DFT results

crystal	space group	case	functional	remark	principal ¹⁷⁷Hf hyperfine value (smallest in size) [MHz]	principal ¹⁷⁷Hf hyperfine value (middle in size) [MHz]	principal ¹⁷⁷Hf hyperfine value (largest in size) [MHz]
HfO2	Pca21	Al on Hf's site next to a vacancy of O, charge +2, spin 1/2, on the O site with 4 Hf at a mean 2.18 Å, about C1 symmetry, nucleus: Hf with 7 O at 2.04 to 2.50 Å, 2.5 Å from the atom with the most spin	HSE	the electron may be partly the host's own; the isotropic part lacks core polarization	-7.66	-8.51	-8.79
HfZrO₄	Pc	Y-Sc pair (YZr–ScHf), polar orthorhombic phase, Hf and Zr in alternate (001) planes, charge -1, spin 1/2, about C1 symmetry, nucleus: Hf with 7 O at 2.04 to 2.22 Å, 2.17 Å from the atom with the most spin	HSE	this charge is never the stable one; the isotropic part lacks core polarization	-17.9	-19.2	-20.6
HfSiO₄	I4₁/amd	Si monovacancy (VSi), charge +2, spin 2, about Cs symmetry, nucleus: Hf with 8 O at 2.06 to 2.30 Å, 4.68 Å from the atom with the most spin	HSE	a lower, rearranged state exists; the state is in doubt; the isotropic part lacks core polarization	-7.21	-7.95	-8.09